Re3Ni2Ir in Pmma, (100) surface, no spin
functional: r2SCAN meta-GGA
E_surf: 2.8 J/m2

NaZr₂N₃ in I4/mmm, (213) slab
functional: r2SCAN meta-GGA
E_surf: 1.5 J/m2